Within r2SCAN+rVV10, a slab model of the monoclinic ZrO₂ (100) surface (P21/c, free-standing, 2 cation layers) (zero adsorbate coverage) (remark: this method missed its lab check) is found to have a change from the bulk in the spacing between cation layers 1 and 2 (counted from the surface, mean of both faces) of -6.5 %.
a slab model of the tetragonal Hf₀.₅Zr₀.₅O₂ (112) surface (P42/nmc, free-standing, 8 cation layers) (-1.5% equibiaxial strain, adsorbate-free, plane-by-plane Hf/Zr alternation, hkl relative to a 3.6 × 3.6 × 5.2 Å cell) was studied in r2SCAN+rVV10 (remark: this method missed its lab check), where its change from the bulk in the spacing between cation layers 1 and 2 (counted from the face with the higher vacuum level) equals -15.1 %, its change from the bulk in the spacing between cation layers 2 and 3 (counted from the face with the higher vacuum level) equals 6.8 %, its change from the bulk in the spacing between cation layers 3 and 4 (counted from the face with the higher vacuum level) equals 0.4 %, its change from the bulk in the spacing between cation layers 4 and 5 (counted from the face with the higher vacuum level) equals -1.7 %, its change from the bulk in the spacing between cation layers 5 and 6 (counted from the face with the higher vacuum level) equals 1.3 % and its change from the bulk in the spacing between cation layers 6 and 7 (counted from the face with the higher vacuum level) equals 6.1 %.
Within r2SCAN+rVV10, a slab model of the monoclinic HfO₂ (1̄01) surface (P21/c, free-standing, 6 cation layers) (zero adsorbate coverage) (remark: this method missed its lab check) is found to have a change from the bulk in the spacing between cation layers 1 and 2 (counted from the surface, mean of both faces) of -12.9 %, a change from the bulk in the spacing between cation layers 2 and 3 (counted from the surface, mean of both faces) of -7.8 % and a change from the bulk in the spacing between cation layers 3 and 4 (counted from the surface, mean of both faces) of 3.4 %.
a free-standing (110) film of 4 cation layers cut from rutile (P42/mnm) TiO2 (2×1 cell, with 2 H2O taken up on each face per 38 Å² cell) was studied in r2SCAN+rVV10 (remark: not checked against measurements), where its change from the bulk in the spacing between cation layers 1 and 2 (counted from the surface, mean of both faces) equals -0.1 % and its change from the bulk in the spacing between cation layers 2 and 3 (counted from the surface, mean of both faces) equals 2.1 %.